Calculated properties

ordered YSc0.5In0.5N2 (I-4m2, #119) by DFT-PBE -> calculated band gap 0.80 eV